First-principles data

Task: estimate the r2SCAN ΔSCF on r2SCAN+rVV10 geometries result for a Sn atom (in a molecule with no bond to the surface; bonded to 4 N) of intact adsorbed Sn(NMe2)4 on α-cristobalite SiO₂ (101) with a trimethylsiloxy grafting density of 2.4 nm⁻² and a surface OH density of 2.4 nm⁻² (0.61 nm⁻² coverage) (remark: its lab check passed, but had no case like this; one of several forms of this termination; its calibration, in a metal, may not carry over; at best metastable, as a reacted form is lower).
Answer: Sn 3d5/2 BE (vs. E_vac of the adsorbate-free surface, one-point calibration to experiment) 491.21 eV

Task: estimate the PBEsol (partly with r2SCAN force constants) + T-matrix and Boltzmann transport result for the Mo interstitial (Moᵢ) in BN (boron nitride) (F4̄3m, no. 216) (neutral defects at 1e20 cm⁻³) (remark: the same calculation in r2SCAN missed its lab check; from a small supercell, whose images affect the defect strongly).
Answer: mean defect-induced phonon scattering rate at 3 THz 12 ns⁻¹, mean defect-induced phonon scattering rate at 4 THz 120 ns⁻¹, mean defect-induced phonon scattering rate at 6 THz 490 ns⁻¹, mean defect-induced phonon scattering rate at 8 THz 420 ns⁻¹, mean defect-induced phonon scattering rate at 12 THz 350 ns⁻¹ and mean defect-induced phonon scattering rate at 16 THz 270 ns⁻¹

Task: estimate the HSE06 on r2SCAN geometries result for an O atom (bonded to 3 In and 1 Ga; 3.92 Å from the defect) at an O vacancy (charge 0; the missing O was bonded to 3 In and 1 Ga; nearest metals In at 1.8 Å, In at 2.0 Å, Ga at 2.1 Å, In at 2.7 Å and Ga at 3.7 Å) in amorphous InGaO_x (In/Ga = 3/1) (remark: such values missed their lab check; a learned potential made the glass; it may ionize in a larger cell).
Answer: oxygen-17 quadrupolar coupling C_Q -2.24 MHz

Q: What does r2SCAN + T-matrix give for Sc on Si's site in β-Si3N4 (P63/m) (charge -1) (remark: not checked against measurements; the defect's scattering is probably a little low; a charged defect's resonance can depend on the cell's size; this method makes the pure crystal's conductivity far too high)?
A: The lowest resonant phonon-scattering frequency, sharp or broad, from the scattering phase shifts is 4.9 THz.

Task: estimate the PBE0-D3(BJ) result for the gas-phase reaction ZnCl2(NCMe) → ZnCl2 + MeCN (NCMe: acetonitrile) (remark: not checked against measurements).
Answer: reaction entropy at 298 K and 1 bar 103 J/(mol K)

Task: estimate the harmonic transition-state theory on RPBE//rev-vdW-DF2 result for the reaction TiF₄* → TiF₃* + F* on Al-terminated Al₃Ti(110) precovered with 7.1 CH₃ per nm² (supercell area of 1.4 nm²) (remark: the layer has a lower arrangement that the search missed; counts from the reactant's rearranged layer; the top may be too high, as its layer is in a higher form than the reactant's; the search may have missed a lower arrangement of the layer; the layer is metastable; may be too fast, as any rise to the separated fragments isn't counted).
Answer: log10 of the probability of reaction per impinging gas molecule at 300 °C, provided the layer does not block it -19.1

Q: What does r2SCAN+rVV10 give for the band of the Ge-H stretch of GeH bonded to three Ge (one mode per cell) at the reacting site after the step SiH2Cl2(g) → SiHCl2* + H* (at the two atoms of one dimer (bare Ge and bare Ge)) on bare Ge(001) slab with the (2×1) reconstruction (2.6 nm² surface cell) (remark: not checked against measurements; the product may have lower forms)?
A: The IR intensity per cell from the dynamic dipole normal to the surface is 18 km/mol.

Q: What does PBEsol give for interstitial As diffusion in HfSiO₄ (hafnium silicate) (I4₁/amd, no. 141) (path: the lowest for long-range travel, charge +3) (remark: not checked against measurements)?
A: The migration energy is 1.22 eV.

Task: estimate the HSE06 (partly with r2SCAN force constants) + T-matrix and Boltzmann transport result for a B dopant on a N site (B_N) in hexagonal gallium nitride (q = -1, 1 unpaired spin, defect density 1e20 cm⁻³, RTA at 300 K without phonon-carrier scattering) (remark: the same calculation in r2SCAN missed its lab check on dopants that give free carriers; the defect's scattering is probably a little low; leaves out scattering by the defect's spin or reorientation; the change in the bonds probably reaches beyond the atoms calculated; from a small supercell, whose images affect the defect strongly).
Answer: frequency at which the cumulative κL reaches 50% of its total 2.7 THz and phonon MFP at 50% thermal conductivity accumulation 130 nm

Task: estimate the HSE06 result for S on O's site next to interstitial F in monoclinic HfO2 (P21/c) (charge 0, spin 1/2, on the O site with 3 Hf at a mean 2.08 Å, about C1 symmetry, nucleus: O with 4 Hf at 2.16 to 2.31 Å, 2.94 Å from the atom with the most spin) (remark: this charge is never the stable one).
Answer: smallest-magnitude principal value of the ¹⁷O hyperfine tensor -6.90 MHz, oxygen-17 hyperfine interaction tensor eigenvalue with the middle absolute value -6.98 MHz, principal component of A(¹⁷O) with the largest absolute value -16.1 MHz and core correction A1c to the ¹⁷O Fermi-contact hyperfine coupling 2.27 MHz

Q: What does HSE06 on r2SCAN+rVV10 geometries give for rock salt AlN with As on 4.17% of the anion sites (supercell of Al₄₈N₄₆As₂, σij = 0 for all components) (remark: the same calculation in r2SCAN+rVV10 missed its lab check)?
A: The total energy difference with respect to the wurtzite phase is 421.9 meV per formula unit.

Task: estimate the ωB97M-V/C-PCM//B3LYP-D4 result for OH⁻-mediated Si–O bond breaking with N(CH₃)₄⁺ participation in the SiO₂ model compound Si(OH)F₂-OSi(OH)₃ in water (associative reaction path, 1 M etchant as a preformed complex, 3 added explicit waters) (remark: this method missed its lab check).
Answer: Gibbs free energy of association of the separated reactants into the reactant complex at 25 °C -63.1 kJ mol⁻¹, Gibbs free energy of the first intermediate (adduct) relative to the separated reactants at 25 °C -24.1 kJ mol⁻¹, relative Gibbs energy of TS2 (2 H transfers, 25 °C, separated reactants = 0) -23.8 kJ mol⁻¹, relative Gibbs energy of the adduct INT2 (25 °C, separated reactants as zero) -94.4 kJ mol⁻¹, TS3 free energy vs. free reactants (Si-O bond rupture, 25 °C) -24.8 kJ mol⁻¹ and free energy of the product complex with respect to the isolated reactants at 25 °C -52.5 kJ mol⁻¹

Task: estimate the r2SCAN+rVV10 result for one triplet O2 molecule in amorphous ZrSiO₄ network (at one cell's bottleneck, in a ring of 2 Zr, 4 Si and 6 O atoms, centred 1.7 Å from the nearest atom of the undisturbed glass, closest contact O to O 2.41 Å) (remark: not checked against measurements; a learned potential made the glass; the search can miss sites where the gas takes an electron or reacts).
Answer: Ea for permeation (highest transition state on the easiest route through the glass vs. the free gas) 1.99 eV, migration energy Em (deepest site to the peak of the lowest-barrier path across the glass) 2.29 eV and ZPE correction to the activation energy of permeation 0.06 eV

Task: estimate the r2SCAN result for the Σ7 (21-30)[0001] symmetric tilt grain boundary in hcp Ru (uniaxial tension normal to the boundary at 0 K, in-plane lattice fixed, 54-site bicrystal, narrowest width 4.3 Å, boundary spacing 12 Å, 450 eV plane-wave cutoff, strain relative to the clean bicrystal's length).
Answer: Ru–Ru distance across the most strained bond at the point of maximum stress 4.22 Å, maximum cavity radius at peak stress, measured to the closest nucleus 2.5 Å and peak sideways sliding between neighbouring atoms at σ_max 0.4 Å

Q: What does G0W0@ωB97X-D3(BJ)//ωB97X-D3(BJ) give for gaseous ZnEt(iBu) (name: ethyl(isobutyl)zinc) (remark: not checked against measurements)?
A: The binding energy of the occupied level numbered 20 from the HOMO, degenerate sets counted once is 25.2 eV.

Q: What does r2SCAN on r2SCAN+rVV10 geometries give for a surface Ir atom (bonded to 9 Ir, and to Br of the adsorbate; 1.2 Å below the adsorbate-free surface's top heavy atom; one of 2 alike) beside intact adsorbed SiBr4 on p(2×2)-O/Ir(111) (0.25 ML, fcc hollow) (0.98 nm⁻² coverage) (remark: at best metastable, as a reacted form is lower)?
A: The Ir Bader charge (ground state) is 0.03 e and the Bader charge on Ir in the core-hole state, including the charge of the hole is -0.13 e.

Task: estimate the PBEsol result for Ge_Pd at the 1/2⟨110⟩ edge dislocation in Pd (palladium) (Fm3̄m, no. 225) (1/2⟨110⟩(111) slip system, dislocation line along ⟨112⟩, one defect every 9.5 Å along the dislocation).
Answer: shortest interatomic distance to Ge at the core 2.51 Å, Löwdin Q(Ge), core site -0.32 e, distance of the lowest-energy site from the dislocation core centre 3.8 Å and percentage excess in Voronoi volume at its preferred site in the pristine core -2.2 %

Task: estimate the r2SCAN+rVV10 result for the NO/GaAs(110) adsorption system with a bare substrate (non-dissociative adsorption, θ = 0.74 nm⁻²) (remark: this method missed its lab check).
Answer: adsorption energy (negative if bound) -0.52 eV

Task: estimate the LDA on r2SCAN+rVV10 geometries result for a shorted capacitor of wurtzite AlN (0001) between Ru(0001) electrodes (8 cation planes thick, hcp Ru strained to fit the film, abrupt single-domain model, with 1/3 N removed for each outermost cation at its top interface) (remark: not checked against measurements; a band edge may be pinned at the Fermi level).
Answer: difference in electron barrier height averaged over both contacts (upward minus downward polarisation) -1.01 eV

Q: What does r2SCAN ΔSCF on r2SCAN+rVV10 geometries give for a C atom (bonded to H, 2 C and Co; one of 4 alike) of intact adsorbed CoCp2 on clean (110)-oriented RuAl surface (1.00 nm⁻² coverage) (remark: not checked against measurements; partly dissociated, with a bond stretched by over 18%; may be in another magnetic state; at best metastable, as a reacted form is lower)?
A: The XPS chemical shift of C 1s vs. C bonded to 4 H in CH₄(g) (adsorbate-free surface work function added) is -2.20 eV, the initial-state C 1s binding energy shift (vs. C bound to 4 H in gaseous CH₄, work function of the adsorbate-free surface added) is 2.04 eV and the final-state (FS) term of the C 1s CLS (ref. C bound to 4 H in CH₄ gas, adsorbate-free surface WF added) is -4.24 eV.

Task: estimate the HSE06 on r2SCAN geometries result for a Zn atom (bonded to 4 O at 1.92 to 2.08 Å) in amorphous Ga-Zn oxide (Ga:Zn = 1:1) (defect-free, quenched sample 6) (remark: such values missed their lab check; a learned potential made the glass).
Answer: C_Q (e²qQ/h) of ⁶⁷Zn -15.8 MHz

Task: estimate the r2SCAN result for the Si–vacancy complex (Si_In–V_In) in zincblende indium phosphide (charge -1, C1 symmetry, local vibrational mode: the 3rd highest of 7).
Answer: fraction of the mode's kinetic energy localized on the defect's Si atom 0.57, squared amplitude of the normalised mass-weighted eigenvector on a P atom 2.34 Å from the defect Si, larger of 2 such values 0.20, squared amplitude of the normalised mass-weighted eigenvector on a P atom 2.34 Å from the defect Si, smaller of 2 such values 0.15, fractional contribution to the mode kinetic energy from a P neighbour 2.25 Å away from the Si of the defect 0.02 and vibration angle of the defect's Si atom from a ⟨110⟩ direction 4 °

Task: estimate the transition-state theory on PBEsol with r2SCAN+rVV10's prefactor result for a Mn monomer on Ag(110) (remark: the same calculation in r2SCAN+rVV10 missed its lab check on barriers).
Answer: single-path hopping rate in the most favourable direction at 25 °C 7.4e+08 s⁻¹, single-path hopping rate in the most favourable direction at 100 °C 3.6e+09 s⁻¹, single-path hopping rate in the most favourable direction at 250 °C 2.1e+10 s⁻¹ and single-path hopping rate in the most favourable direction at 400 °C 5.8e+10 s⁻¹

Q: What does r2SCAN ΔSCF on HSE06 geometries give for a Hf atom (bonded to 6 O at 2.02 to 2.26 Å; 3.1 Å from the defect's centre; 3.6 Å into the amorphous HfO2 from the interface) at an O vacancy with added S (charge +6; 2.2 Å into the amorphous HfO2 from the interface) in a stack of non-crystalline HfO₂ layer over a non-crystalline In₂O₃ underlayer (remark: atoms' shifts narrowly missed their lab check; one small model of the interface; includes a wider rearrangement of the stack; the frozen core made Hf's shifts 21% too large in test molecules)?
A: The defect-induced shift in the Hf 4f binding energy of the same atom is 1.12 eV.